Simulation summary

- tetragonal TiGa3(101) grown on monoclinic Pt3Si(11-1), coincidence cell 2: r²SCAN+rVV10 work of separation 3.45 J/m², shortest interatomic distance across the interface 2.39 Å, contact potential V_c -0.913 eV
- Amm2 La4O4Se3(100) on P4/nbm BaAl2Te4(100), fit 2: r²SCAN+rVV10 work of separation 0.266 J/m², shortest interatomic distance across the interface 3.23 Å, interfacial dipole shift -0.523 eV
- tetragonal Dy2O2Te(101) grown on rhombohedral RbLuO2(10-14), coincidence cell 3: r²SCAN+rVV10 work of separation 1.06 J/m², shortest interatomic distance across the interface 2.19 Å, interfacial dipole shift 1.24 eV
- zinc-blende ZnTe(110) grown on β-BaO2H2(001): r²SCAN+rVV10 work of separation 0.422 J/m², shortest interatomic distance across the interface 1.92 Å, interfacial dipole shift 1.40 eV
- tetragonal CsAuCl3(112) grown on orthorhombic Ta3N5(001): r²SCAN+rVV10 work of separation 0.585 J/m², shortest interatomic distance across the interface 2.41 Å, interfacial dipole shift 1.26 eV
- body-centered tetragonal In(101) grown on cubic YPd3(111): r²SCAN+rVV10 work of separation 2.38 J/m², shortest interatomic distance across the interface 2.71 Å, contact potential V_c -0.169 eV
- Pca21 PtGeSe(010) on F-43m TiCoSb(110), fit 2: r²SCAN+rVV10 work of separation 1.57 J/m², shortest interatomic distance across the interface 2.29 Å, interfacial dipole shift 1.16 eV
- tetragonal Nb4N5(001) grown on hexagonal AlN(10-10): r²SCAN+rVV10 (remark: this method failed a lab check: work of separation) work of separation 1.89 J/m²
- zinc-blende BeTe(100) grown on tetragonal BaCu2O2(001), coincidence cell 2: r²SCAN+rVV10 work of separation 1.85 J/m², shortest interatomic distance across the interface 1.49 Å, interfacial dipole shift 2.15 eV
- orthorhombic BaAg2(011) grown on zircon-type YVO4(100): r²SCAN+rVV10 (remark: this method failed a lab check: work of separation) work of separation 0.819 J/m²
- Al(111)–YOF(0001) (rhombohedral oxyfluoride structure) interface: r²SCAN+rVV10 (remark: this method failed a lab check: a work of adhesion's change between two substrates) work of separation 0.300 J/m², min(W_sep, 2γ_metal) 0.299 J/m², equilibrium wetting angle θ_eq 135 °
- P-4m2 AlInAs2(100) [zincblende (110)] on I-42d CuGaSe2(101): r²SCAN+rVV10 work of separation 0.886 J/m², shortest interatomic distance across the interface 2.29 Å, interfacial dipole shift -0.0214 eV
- rhombohedral KLaS2(0001) grown on hexagonal WSe2(0001): r²SCAN+rVV10 work of separation 0.202 J/m², shortest interatomic distance across the interface 3.29 Å, interfacial dipole shift -1.10 eV
- rhombohedral MgPdF6(0001) grown on rhombohedral Al2O3(0001), coincidence cell 2: r²SCAN+rVV10 work of separation 1.78 J/m², shortest interatomic distance across the interface 1.95 Å, interfacial dipole shift 1.95 eV
- fcc Pt(111) grown on tetragonal Pt3Ge(101): r²SCAN+rVV10 work of separation 3.63 J/m², shortest interatomic distance across the interface 2.60 Å, contact potential V_c 0.454 eV
- monoclinic TaSe3(10-1) grown on rhombohedral RbLuO2(0001): r²SCAN+rVV10 (remark: this method failed a lab check: work of separation) work of separation 0.477 J/m²